hydroxylated α-Al2O3(0001) with 15.3 bridging OH per nm², reaction O-InMe2* + H2O → O-InMe(OH)* + CH4 (co-reactant's ligand exchange; following O-H* + InMe3 → O-InMe2* + CH4; the grafted In is bonded to one O and one OH of the surface), simulation box cross-sectional area: 1.37 nm2 | transition-state theory on r2SCAN+rVV10 (remark: this method missed its lab check on barriers) | log10 of the rate constant (s⁻¹) for reaction from the adsorbed state at 300 °C 5.4 | log10 of the rate constant (s⁻¹) for reaction from the adsorbed state at 400 °C 6.6
H/InN(0001), reaction Ga(C2H5)3(g) + H* → Ga(C2H5)2* + C2H6(g) (exchange with a surface group; the molecule's C atom bonds to the surface group's H atom, and the rest of the molecule stays on the surface) at a surface In atom, H on 3 of every 4 surface atoms, 1.30 nm² slab cell | transition-state theory on r2SCAN+rVV10 (remark: not checked against measurements) | log10 of the rate constant in s⁻¹ from the adsorbed state at 400 °C 4.4 | log10 of the rate constant in s⁻¹ from the adsorbed state at 550 °C 5.9 | log10 of the rate constant in s⁻¹ from the adsorbed state at 700 °C 7.0